Simulation summary

Formula, Space group, Method, Result
MgGaF5, C2221, DFT-r2SCAN, Δa/a0 in percent at a ΔV/V0 of 1% 0.44; percent change in lattice parameter b per 1% change in volume 0.31; relative change in cell parameter c (%) for a relative volume change of 1% 0.25
RbOH·H2O, Cmc21, DFT-r2SCAN, theoretical band gap of the nonpolar reference structure 4.83 eV